Computed values

compound, symmetry, system, theory, remark, result
HgIn4P4S, "R3m, No. 160", -, HLE17, -, mh* (harmonic average over directions) 0.195 m_0
Zr6CoSn2, P-62m, "neutral Zr-on-Sn antisite, 27-atom cell, from the pure elements", HSE, doubtful: it includes the strain energy of another functional's geometry, formation enthalpy 2.06 eV
Mn2Fe2Pd3Ni, "F222, No. 22", -, HSE, -, net spin moment 2.09 μB/atom
Zn4SiGe3O12, "R3, No. 146", -, HSE, -, mixing energy relative to ZnGeO3 and ZnSiO3 in the R3c structure 5.752 meV per atom
TiTaAl4, "Cmcm, No. 63", "(010) slab, thickness t = 18.2 Å", HSE, -, computed Eg 0.00 eV
Eu3Cu2Zn2P4, "P-3m1, No. 164", "neutral antisite P on the Cu sublattice, cell size N_atoms = 33", GGA-PBEsol, -, "near-Fermi-level density of states (DOS, window half-width ≈ 0.4 eV) 1.590 states/eV per atom; DOS spin polarization near EF 89.99 %; cell spin magnetic moment 62.38 μ_B; largest local magnetic moment (spin contribution) 6.721 μ_B"
AlInO3, "C2/m, No. 12", -, PBEsol+D3, doubtful: it includes the strain energy of another functional's geometry, mixing energy relative to In2O3 and Al2O3 in the C2/m structure 2.319 meV per atom
A-type Tb2O3, -, -, GGA-PBEsol, -, net spin moment 2.40 μB/atom